Simulation summary

crystal; space group; system; theory; remark; result
trigonal ordered GaTe0.5Se0.5; #156; -; r²SCAN; -; orientationally averaged effective hole mass (harmonic average) 0.195 mₑ
trigonal CuAgClBr; #156; -; LDA; doubtful: the gap is so narrow that the bands may be inverted; orientationally averaged effective hole mass (harmonic average) 0.428 mₑ
triclinic InAlGa6O12; #1; -; PBEsol; -; orientationally averaged effective hole mass (harmonic average) 3.645 mₑ
orthorhombic ordered Sc0.8Al0.2N; #71; -; LAK; -; orientationally averaged effective hole mass (harmonic average) 0.402 mₑ
orthorhombic Mg3CaH8; #71; -; PBE; -; "orientationally averaged effective hole mass (harmonic average) 0.460 mₑ; mixing enthalpy with respect to P42/mnm MgH2 and P42/mnm CaH2 10.47 meV atom⁻¹"
orthorhombic Bi2Na2Se3S; #44; -; LDA; doubtful: the k-points may have missed a band edge, or a crossing of bands; orientationally averaged effective hole mass (harmonic average) 0.113 mₑ
monoclinic Nb2AgLiN3F3; #5; -; r²SCAN; doubtful; orientationally averaged effective hole mass (harmonic average) 1.196 mₑ
rhombohedral GaAlInScO6; #146; -; PBEsol; -; "orientationally averaged effective hole mass (harmonic average) 1.709 mₑ; modulus of rigidity (Hill average) 85.43 GPa; isotropic Young's modulus in the Voigt–Reuss–Hill (VRH) scheme 221.9 GPa; C11 348.2 GPa; C12 168.6 GPa; C13 105.4 GPa"
monoclinic Cs2H4AsPO8; #6; -; PBE; doubtful; orientationally averaged effective hole mass (harmonic average) 6.844 mₑ
monoclinic InAl2ScY2N6; #12; -; r²SCAN; -; "orientationally averaged effective hole mass (harmonic average) 0.441 mₑ; mixing enthalpy with respect to C2/m Y2Sc3InN6 and C2/m Y2Al3InN6 51.81 meV atom⁻¹"
Sn2S3Se; Cm; sheet, 2 layers; PBEsol+D3(BJ); -; orientationally averaged effective hole mass (harmonic average) 0.435 mₑ
orthorhombic aluminium niobate (AlNbO4); #36; -; PBEsol; doubtful; orientationally averaged effective hole mass (harmonic average) 1.323 mₑ
tetragonal Ti2ZrHfPb4O12; #107; -; PBE; -; orientationally averaged effective hole mass (harmonic average) 0.515 mₑ
monoclinic SnGeTe3; #14; -; optB88-vdW; doubtful: the gap is so narrow that the bands may be inverted; orientationally averaged effective hole mass (harmonic average) 0.746 mₑ
tetragonal VLuSe4; #141; -; PBEsol; doubtful: the gap is so narrow that the bands may be inverted; orientationally averaged effective hole mass (harmonic average) 0.771 mₑ
rhombohedral Zn2Li2PAs; #160; -; PBE; -; orientationally averaged effective hole mass (harmonic average) 0.162 mₑ
hexagonal gallium(II) selenide (GaSe); #187; 2D sheet, 2 monolayers; PBE+D3; -; orientationally averaged effective hole mass (harmonic average) 2.004 mₑ
tetragonal Sn2Hf4SiGeO16; #115; -; PBEsol; -; "orientationally averaged effective hole mass (harmonic average) 1.511 mₑ; maximum zone-centre phonon frequency ω_max of the modelled cell 955.1 cm^-1"
tetragonal diindium pentatelluride (In2Te5); #87; -; WC; -; orientationally averaged effective hole mass (harmonic average) 0.295 mₑ
monoclinic ordered InSe0.75S0.25; #6; -; r2SCAN+rVV10; -; orientationally averaged effective hole mass (harmonic average) 0.243 mₑ
monoclinic ZnPS3; #12; 2D sheet, 2 monolayers; BLYP+D3; -; orientationally averaged effective hole mass (harmonic average) 0.473 mₑ
cubic Sn4SrBa3O12; #229; -; PBEsol; doubtful; orientationally averaged effective hole mass (harmonic average) 0.966 mₑ
monoclinic Mo3Se5Te; #8; -; r2SCAN+D3(BJ); -; orientationally averaged effective hole mass (harmonic average) 0.987 mₑ
hexagonal boron phosphide (BP); #194; 2D sheet, 4 monolayers; PBE; doubtful: the gap is so narrow that the bands may be inverted; orientationally averaged effective hole mass (harmonic average) 0.167 mₑ